Calculated properties

Ti₂Nb₄Ni₉ (P1̄); GAM (remark: doubtful: it includes the strain energy of another functional's geometry); enthalpy of formation: -0.1 eV per atom
PdOF3 (C2/m); rVV10; enthalpy of formation: -0.9 eV per atom
HfNbS4 (P-3m1); r2SCAN (remark: doubtful: it includes the strain energy of another functional's geometry); enthalpy of formation: -1.5 eV per atom
B₄N₂PAs (P3m1); revTPSS (remark: doubtful: it includes the strain energy of another functional's geometry); enthalpy of formation: 0.0 eV per atom
C₁₈H₁₀Cl₂O₂Se₂ (P1̄); MACE-MPA-0+D3(BJ) (machine-learned potential); enthalpy of formation: -0.2 eV per atom
Ba3RuFe2O9 (P-3m1); HSE06; enthalpy of formation: -2.0 eV per atom
Ca₆Tl₂O (Fm3̄m); r2SCAN+D3(BJ)-ATM; enthalpy of formation: -1.0 eV per atom
V₂Ni₇ (C2/m); r2SCAN; enthalpy of formation: -0.1 eV per atom
LaAuAl (C2/m); AM05 (remark: doubtful: it includes the strain energy of another functional's geometry); enthalpy of formation: -0.6 eV per atom
VTaCTe₂ (P3m1); r2SCAN+rVV10; enthalpy of formation: -0.5 eV per atom
InB₃N₂As₂ (Pmm2); TM (remark: doubtful: it includes the strain energy of another functional's geometry); enthalpy of formation: 0.4 eV per atom
ordered LiIn₀.₅Ga₀.₅Se₂ (I4̄2m); LDA; enthalpy of formation: -0.8 eV per atom
BiSbSe3 (P21/m); AM05; enthalpy of formation: -0.3 eV per atom
Ba₂AlO₄ (I4/mmm); PBEsol; enthalpy of formation: -2.7 eV per atom
beta-HgS (F-43m); LDA; enthalpy of formation: -0.3 eV per atom [experimental value: formation enthalpy = -54.01 kJ/mol, or -0.2799 eV/atom (black, 298 K)]
AsInO₃ (Pnma); PBEsol; enthalpy of formation: -1.4 eV per atom
B2 NiMn (Pm-3m); PET-OMat-S (machine-learned potential); enthalpy of formation: -0.1 eV per atom
Hf₂MoSe₆ (C2/m); SOGGA (remark: doubtful: it includes the strain energy of another functional's geometry); enthalpy of formation: -0.9 eV per atom
ordered BaSe₀.₄S₀.₄Te₀.₂ (Immm); GAM; enthalpy of formation: -1.7 eV per atom
Hf₂CrAg (P4/mmm); WC (remark: doubtful: it includes the strain energy of another functional's geometry); enthalpy of formation: 0.0 eV per atom
Au5In2Bi2 (P-3m1); PBEsol; enthalpy of formation: 0.0 eV per atom
Ti₂TaRu₃ (Cmmm); PBEsol; enthalpy of formation: -0.6 eV per atom
LaWO₄ (C2/c); vdW-DF2 (remark: doubtful: it includes the strain energy of another functional's geometry); enthalpy of formation: -3.0 eV per atom
La₄CoRh₅Sn₄ (Pm); HSE06 (remark: doubtful: it includes the strain energy of another functional's geometry); enthalpy of formation: -0.7 eV per atom